Calculated properties

1. alpha-AlF3 (R-3c), selenium atom occupying a fluorine lattice site: HSE06 (remark: not checked against measurements) ZPL for capture of a valence-band hole (initial charge state -1) 6.73 eV, lattice reorganization energy λ (h⁺ capture, initial q = -1) 1.51 eV, mean phonon energy ħω for hole capture at q = -1 67 meV, S (Huang–Rhys, lower bound) for h⁺ capture at q = -1 22.4, classical NMP hole-capture barrier (initial charge state -1) 4.52 eV, photoluminescence peak energy for radiative recombination of a valence-band hole with the defect in charge state -1 5.22 eV